DFT results

With revPBE, we obtain for the (100) facet of CoIrSi2 [P2_1] (4.6 Å slab) an ionisation energy of 4.6 eV.